{"compound": "bilayer of MoSiGeN4 (N-Si-N-Mo-N-Ge-N from the bottom) on MoSiGeN4 (N-Ge-N-Mo-N-Si-N from the bottom) midway between AbBcBbA BaAcAaB and AbBcBbA CbBaBbC stacking", "system": "atomic planes listed from the bottom, A/B/C for anions and a/b/c for cations", "method": "optB86b-vdW", "remark": "not checked against measurements", "relative stacking energy, referenced to AbBcBbA BaAcAaB [meV per unit cell]": 39.16, "vertical separation between the closest atomic planes of neighboring layers [Å]": 3.080}
{"compound": "non-crystalline In–Ga–Zn oxide with [In]:[Ga]:[Zn] = 3:1:1", "system": "O atom (bonded to 2 In, 1 Ga and 1 Zn; 3.42 Å from the defect) at an O vacancy with one H 3.9 Å away (charge +1; as H on metal; the missing O was bonded to 1 In and 3 Zn; the metals nearest to the vacant site are Zn at 2.0 Å, Zn at 2.1 Å, Zn at 2.4 Å, In at 2.5 Å and In at 3.0 Å)", "method": "r2SCAN meta-GGA", "remark": "not checked against measurements; a learned potential made the glass; without the cell's charged background, about 0.2 eV higher per unit of positive charge; with the core hole its sign may differ", "O 1s binding energy shift in the initial-state approximation, relative to the O mean in the pristine film [eV]": -0.13, "initial-state oxygen 1s core-electron binding energy minus that of the same atom without the defect [eV]": -0.07}
{"compound": "non-crystalline In–Ga–Zn oxide with [In]:[Ga]:[Zn] = 1:2:1", "system": "O atom (bonded to 1 In and 2 Ga; 3.71 Å from the defect) at an O vacancy (charge +2; the missing O was bonded to 1 In and 2 Ga; nearest metals Ga at 2.1 Å, Ga at 2.3 Å, In at 3.2 Å, In at 3.4 Å and Ga at 3.5 Å)", "method": "HSE06 on r²SCAN geometries", "remark": "such values missed their lab check; a learned potential made the glass; the structure isn't a minimum in HSE06; includes a lasting rearrangement of the glass", "¹⁷O C_Q [MHz]": 5.54}
{"compound": "clean Ta(110)", "system": "ordered monolayer of the thiol C7H8S (R-SH → RS* + ½ H2, R = benzyl), 2-molecule cell, 3.72 molecules/nm²", "method": "rev-vdW-DF2", "remark": "not checked against measurements", "bare-surface work function Φ_0 [eV]": 5.00}
{"compound": "α-cristobalite SiO2(101) with 4.9 single silanols per nm²", "system": "reaction O-GaMe2* + Me2NNH2 → O-GaMe(NHNMe2)* + CH4 (co-reactant's ligand exchange; following O-H* + GaMe3 → O-GaMe2* + CH4; the grafted Ga is bonded to one O and one OH of the surface), 1.63 nm² cell", "method": "r²SCAN+rVV10", "saddle-point distance R(Ga···N) of the bond formed in the reaction [Å]": 2.02, "saddle-point distance R(H···O) of the bond formed in the reaction [Å]": 1.52, "saddle-point distance R(H···C) of the bond formed in the reaction [Å]": 1.29, "TS bond length of the scissile N-H bond [Å]": 1.08, "TS bond length of the scissile O-H bond [Å]": 1.38, "TS bond length of the scissile Ga-C bond [Å]": 2.16}
{"compound": "the reactant complex of the gas-phase insertion Si(CH3)3(N(CH3)2) + GeH2 → CH3GeH2Si(CH3)2N(CH3)CH3", "system": "singlet", "method": "r²SCAN-D4//ωB97X-D3(BJ)", "remark": "not checked against measurements", "enthalpy relative to the separated reactants at 298 K [kJ/mol]": -121.6}
{"compound": "a-Al₂O₃ on (-201)-oriented β-Ga₂O₃", "system": "Ga atom (bonded to 5 O at 1.81 to 2.09 Å; 2.5 Å from the defect's centre; 0.1 Å into the β-Ga2O3 from the interface) at interstitial H (charge +1; 0.1 Å into the amorphous Al2O3 from the interface) in a stack", "method": "HSE06 hybrid DFT", "remark": "one small model of the interface; the glass has partly ordered", "ground-state IAO charge of Ga [e]": 1.16}
{"compound": "non-crystalline In–Ga–Zn oxide with [In]:[Ga]:[Zn] = 1:1:4", "system": "O atom (of a hydroxyl; neighbours Zn at 1.99 Å (which has 4 O), Ga at 2.01 Å (4 O), Zn at 2.25 Å (4 O); H at 0.992 Å; 0.99 Å from the defect) at interstitial H (charge +1; as a hydroxyl; nearest metals Zn at 2.4 Å, Ga at 2.4 Å, Zn at 2.6 Å, In at 2.7 Å and Ga at 3.3 Å)", "method": "r²SCAN ΔSCF", "remark": "a learned potential made the glass; includes a lasting rearrangement of the glass; without the cell's charged background, about 0.2 eV higher per unit of positive charge", "O 1s core-level binding energy shift relative to the O average in the defect-free film [eV]": 1.62}
{"compound": "CO adsorbed on Al-terminated D023-ZrAl3(110)", "method": "detailed balance with unit sticking on optB88-vdW//rev-vdW-DF2", "remark": "the same calculation in rev-vdW-DF2 missed its lab check on binding energies", "log10 k_des (s⁻¹) at 200 °C": 5.3, "log10 k_des (s⁻¹) at 300 °C": 7.0, "log10 k_des (s⁻¹) at 400 °C": 8.3}
{"compound": "(110) MgF₂", "system": "reaction Mg(N2H4)* + 2 F* → Mg vacancy + MgF2(N2H4)(g) at a top Mg atom (originally bonded to 5 F), 1.58 nm^2 surface supercell", "method": "HSE06-D3(BJ)//r²SCAN+rVV10", "remark": "not checked against measurements", "ΔE_des of the etch product [eV]": 6.62}
{"compound": "Ta₅N₆ (tantalum nitride)", "space_group": "P6₃/mcm, No. 193", "system": "Pd atom occupying a Ta lattice site, most favorable crystallographically distinct site", "method": "r2SCAN meta-GGA", "remark": "not checked against measurements; the ideal crystal is unstable in this method", "Pd impurity formation energy, referenced to bulk Pd and bulk Ta [eV]": 3.17}
{"compound": "non-crystalline In–Ga–Zn oxide with [In]:[Ga]:[Zn] = 3:2:1", "system": "Ga atom (bonded to 4 O; 3.34 Å from the defect) at interstitial H (charge +1; as a hydroxyl; nearest metals In at 2.5 Å, In at 2.5 Å, In at 2.6 Å, In at 3.1 Å and Ga at 3.3 Å)", "method": "r2SCAN meta-GGA", "remark": "not checked against measurements; a learned potential made the glass; without the cell's charged background, about 0.2 eV higher per unit of positive charge; with the core hole its sign may differ", "Ga 1s binding energy shift in the initial-state approximation, relative to the Ga mean in the pristine film [eV]": -0.23, "initial-state gallium 1s core-electron binding energy minus that of the same atom without the defect [eV]": 0.02}